Simulation summary

SOGGA gives HfSe in P63/mmc an electronic density of states near the Fermi level (within about 0.2 eV) of 0.294 states/eV per atom, a Voigt–Reuss–Hill shear modulus of 97.79 GPa, a Hill-averaged Young's modulus of 239.4 GPa, an elastic stiffness c11 of 225.6 GPa, an elastic stiffness c12 of 94.12 GPa and an elastic stiffness c13 of 97.60 GPa.
optB86b-vdW gives Co₇Sn in Fm3̄m, cubic an electronic density of states near the Fermi level (within about 0.2 eV) of 1.403 states/eV per atom, a spin polarisation near the Fermi level of -69.95 % and a max. atomic spin moment m_s of 1.711 Bohr magnetons.
GGA-PBEsol predicts that GeTe₃ in P4/mmm, tetragonal (remark: doubtful) has an electronic density of states near the Fermi level (within about 0.2 eV) of 0.409 states/eV per atom and a mean magnitude of the group velocity on the Fermi surface of 10.73 10⁵ m/s.
rev-vdW-DF2 gives AuGaTeSe in P4mm, tetragonal (at the lattice parameters of AuInTeSe) an electronic density of states near the Fermi level (within about 0.2 eV) of 0.448 states/eV per atom.
AM05 gives Pd₃InSn₂ in P6̄m2, hexagonal (P = 4 GPa) an electronic density of states near the Fermi level (within about 0.2 eV) of 0.477 states/eV per atom.
GGA-PBEsol predicts that V₂C (divanadium carbide) in P3̄m1, trigonal has an electronic density of states near the Fermi level (within about 0.2 eV) of 0.529 states/eV per atom, a Voigt–Reuss–Hill shear modulus of 98.86 GPa, a Hill-averaged Young's modulus of 260.4 GPa, an elastic stiffness c11 of 469.7 GPa, an elastic stiffness c12 of 139.6 GPa and an elastic stiffness c13 of 111.5 GPa.
GGA-PBEsol gives AgSn in R3̄m, rhombohedral an electronic density of states near the Fermi level (within about 0.2 eV) of 0.326 states/eV per atom, a mean magnitude of the group velocity on the Fermi surface of 12.77 10⁵ m/s and a total energy with respect to the CsCl structure type of -54.27 meV/atom.
AM05 predicts that ZrTiGeSi₃ in C2, monoclinic has an electronic density of states near the Fermi level (within about 0.2 eV) of 0.364 states/eV per atom.
mBEEF predicts that Hf₃Zr₃PtSb₂ in P6̄2m, hexagonal has an electronic density of states near the Fermi level (within about 0.2 eV) of 0.624 states/eV per atom.
DFT-LDA gives MnFe in P4/mmm, tetragonal (remark: doubtful) an electronic density of states near the Fermi level (within about 0.2 eV) of 1.513 states/eV per atom and a mean magnitude of the group velocity on the Fermi surface of 3.232 10⁵ m/s.
DFT-LDA predicts that Zr₃MnPd₄ in P4/mmm, tetragonal has an electronic density of states near the Fermi level (within about 0.2 eV) of 0.719 states/eV per atom.
GGA-PBEsol predicts that a two-dimensional structure of TiReS₄ has an electronic density of states near the Fermi level (within about 0.2 eV) of 0.326 states/eV per atom.
DFT-LDA gives PdNiSi₂ in P2₁/m, monoclinic (P = 6 GPa) an electronic density of states near the Fermi level (within about 0.2 eV) of 0.311 states/eV per atom.
TM predicts that CoAgInBi in Pmn21 has an electronic density of states near the Fermi level (within about 0.2 eV) of 0.576 states/eV per atom.
LAK gives AlB2-type NbB2 in P6/mmm an electronic density of states near the Fermi level (within about 0.2 eV) of 0.356 states/eV per atom and a mean magnitude of the group velocity on the Fermi surface of 8.156 10⁵ m/s.
r²SCAN gives AlCoNiCu in Pmmm, orthorhombic an electronic density of states near the Fermi level (within about 0.2 eV) of 0.655 states/eV per atom, a mean magnitude of the group velocity on the Fermi surface of 2.674 10⁵ m/s, a spin polarisation near the Fermi level of -56.76 %, a Voigt–Reuss–Hill shear modulus of 72.06 GPa, a Hill-averaged Young's modulus of 189.1 GPa and a max. atomic spin moment m_s of 1.200 Bohr magnetons.
HSE gives TaRh₃Co₃Al in Amm2, orthorhombic (+2.25% [001]/[010] shear strain) an electronic density of states near the Fermi level (within about 0.2 eV) of 0.482 states/eV per atom, an E_strain of 2.520 meV/atom and a shear stress component of 2.800 GPa.
GGA-PBEsol gives Cu₂Al₃ in P3̄m1, trigonal (+0.8% uniaxial strain parallel to [11̄00]) an electronic density of states near the Fermi level (within about 0.2 eV) of 0.266 states/eV per atom, an E_strain of 0.228 meV/atom and a uniaxial normal stress (compression negative) of 0.828 GPa.
SOGGA gives L12 VCo₃ (+3% biaxial strain in (111), no Poisson relaxation) an electronic density of states near the Fermi level (within about 0.2 eV) of 0.977 states/eV per atom, a mean magnitude of the group velocity on the Fermi surface of 2.518 10⁵ m/s, an E_strain of 37.79 meV/atom and an average in-plane stress (tensile positive) of 18.09 GPa.
mBEEF gives V2S3 in R-3c (remark: doubtful: the average over energy may be far from the value at the Fermi level itself, and can even change the other way) an electronic density of states near the Fermi level (within about 0.2 eV) of 0.641 states/eV per atom.
DFT-LDA predicts that Mg3Ni2PdGa3 in P-6 (+2% uniaxial strain along [11-20]) has an electronic density of states near the Fermi level (within about 0.2 eV) of 0.442 states/eV per atom.
r²SCAN gives Ba2CdAuZn4 in Pm (on the lattice of Ca2CdAuZn4) an electronic density of states near the Fermi level (within about 0.2 eV) of 0.486 states/eV per atom.
LAK gives Sc₃BiO in Pm3̄m, cubic (at the lattice parameters of Sc₃InO) an electronic density of states near the Fermi level (within about 0.2 eV) of 1.099 states/eV per atom.
GGA-PBEsol predicts that Zr₃TiTa₂Ge₄ in Amm2, orthorhombic has an electronic density of states near the Fermi level (within about 0.2 eV) of 0.452 states/eV per atom.
HSE gives TaTiPtSe₆ in Cm, monoclinic an electronic density of states near the Fermi level (within about 0.2 eV) of 0.281 states/eV per atom.
TM gives TiCoSi in P-62m an electronic density of states near the Fermi level (within about 0.2 eV) of 0.695 states/eV per atom.
HISS gives Hf5W2 in R-3m (remark: doubtful: the cells may differ in a second way, such as a distortion that only some of them made, so their differences needn't come from the stated change) an electronic density of states near the Fermi level (within about 0.2 eV) of 0.490 states/eV per atom.
vdW-DF3-opt2 predicts that L12 Pt₃Al ((110)-plane biaxial strain: -1.6%) has an electronic density of states near the Fermi level (within about 0.2 eV) of 0.666 states/eV per atom, a mean magnitude of the group velocity on the Fermi surface of 3.942 10⁵ m/s, an E_strain of 9.862 meV/atom and an average in-plane stress (tensile positive) of -6.431 GPa.
DFT-LDA gives MoWGe₄ in F222, orthorhombic an electronic density of states near the Fermi level (within about 0.2 eV) of 0.435 states/eV per atom.
r²SCAN predicts that TaNbPt₈ in Cmmm, orthorhombic (remark: doubtful: the average over energy may be far from the value at the Fermi level itself, and can even change the other way) has an electronic density of states near the Fermi level (within about 0.2 eV) of 1.133 states/eV per atom.
PBEsol+SOC gives BaCoO₂H in P4/mmm, tetragonal an electronic density of states near the Fermi level (within about 0.2 eV) of 0.612 states/eV per atom, a max. atomic spin moment m_s of 1.579 Bohr magnetons and a magnitude of the largest atomic orbital magnetic moment of 0.080 Bohr magnetons.
GGA-PBEsol predicts that FeCo₃Ni₃ in R3m, rhombohedral has an electronic density of states near the Fermi level (within about 0.2 eV) of 1.161 states/eV per atom, a spin polarisation near the Fermi level of -65.27 % and a max. atomic spin moment m_s of 2.236 Bohr magnetons.